DFT results

Formula; Symmetry; Case; Functional; Remark; Formation energy [eV]
intermetallic TiAg3Zn12; P4/mmm; Ti_Zn^{×} center (site 5 of 5), 32-atom simulation cell, with respect to the elemental phases; MACE-MPA-0 (machine-learned potential); -; 0.00
sodium titanium selenide NaTi5Se8; C2/m; v_Se^{×} center (site 4 of 4), 28-atom simulation cell, with respect to the elemental phases; r²SCAN-L; doubtful: it includes the strain energy of another functional's geometry; 2.99